DFT results

Crystal	Symmetry	System	Method	Remark	Result
molybdenum arsenide (MoAs2)	#12	(001) in-plane biaxial strain of +1.6%, no out-of-plane cell relaxation	r²SCAN	-	density of states within about 0.2 eV of the Fermi level 0.372 states/eV per atom; energy relative to the unstrained cell 8.975 meV/atom; mean in-plane stress, positive in tension 5.011 GPa
Hf2SSe2Te	#156	+1.5% uniaxial strain parallel to [11-20]	rVV10	-	density of states within about 0.2 eV of the Fermi level 0.226 states/eV per atom; energy relative to the unstrained cell 1.486 meV/atom; uniaxial stress, positive in tension 1.289 GPa
intermetallic TiAgCu4	#216	-	HSE	-	density of states within about 0.2 eV of the Fermi level 0.483 states/eV per atom; shear modulus (Hill average) 63.88 GPa; Young's modulus (Hill average) 165.2 GPa; elastic constant C11 206.3 GPa; elastic constant C12 96.68 GPa; elastic constant C44 70.77 GPa
intermetallic WMo2	#129	-	r²SCAN	doubtful	density of states within about 0.2 eV of the Fermi level 0.495 states/eV per atom
VRu2Zn	P4/mmm	-	HSE	-	density of states within about 0.2 eV of the Fermi level 0.470 states/eV per atom; mean Fermi velocity 4.702 10⁵ m/s; shear modulus (Hill average) 103.6 GPa; Young's modulus (Hill average) 271.4 GPa; elastic constant C11 414.1 GPa; elastic constant C12 166.7 GPa
intermetallic Ta8Hg	#139	-	GGA-PBEsol	-	density of states within about 0.2 eV of the Fermi level 0.817 states/eV per atom; shear modulus (Hill average) 44.79 GPa; Young's modulus (Hill average) 125.1 GPa; elastic constant C11 228.3 GPa; elastic constant C12 216.0 GPa; elastic constant C13 161.5 GPa
intermetallic Pd7Cd	#225	-	GGA-PBEsol	-	density of states within about 0.2 eV of the Fermi level 1.447 states/eV per atom; shear modulus (Hill average) 52.82 GPa; Young's modulus (Hill average) 144.8 GPa; elastic constant C11 226.5 GPa; elastic constant C12 166.2 GPa; elastic constant C44 76.85 GPa
lutetium scandium zirconium phosphide (Lu2ScZrP4)	#10	-	r²SCAN	-	density of states within about 0.2 eV of the Fermi level 0.202 states/eV per atom
strontium palladium copper phosphide (Sr2PdCuP2)	#187	-	PBEsol+SOC	-	density of states within about 0.2 eV of the Fermi level 0.228 states/eV per atom
NbCuNi6	Cmmm	-	GGA-PBEsol	-	density of states within about 0.2 eV of the Fermi level 1.084 states/eV per atom
Ba2Mg3Ga	R-3m	-	r²SCAN	-	density of states within about 0.2 eV of the Fermi level 0.808 states/eV per atom; Drude plasma energy (mean over directions) 3.382 eV; Drude plasma energy (in the basal plane) 3.249 eV; Drude plasma energy (along c) 3.635 eV; resistivity times mean free path, ρλ (mean over directions) 18.79 10⁻¹⁶ Ω m²; resistivity times mean free path, ρλ (in the basal plane) 20.49 10⁻¹⁶ Ω m²
Ag2SeTe2	#12	-	r²SCAN	-	density of states within about 0.2 eV of the Fermi level 0.535 states/eV per atom; shear modulus (Hill average) 8.54 GPa; Young's modulus (Hill average) 24.39 GPa; Poisson's ratio (Hill average) 0.428; longitudinal speed of sound in a polycrystal 3.123 km/s; transverse speed of sound in a polycrystal 1.111 km/s